{"compound": "YSc2S3", "space_group": "P-3m1", "method": "PBEsol", "formation energy [eV/atom]": -2.1}
{"compound": "PdGeBi", "space_group": "C2/m, monoclinic", "method": "PBEsol", "formation energy [eV/atom]": -0.2}
{"compound": "Fe4ZnGa", "space_group": "C2/m, monoclinic", "method": "PBEsol", "formation energy [eV/atom]": -0.1}
{"compound": "CuAgSiSSe2", "space_group": "P21, monoclinic", "method": "PET-OMAD-S (machine-learned potential)", "formation energy [eV/atom]": -0.3}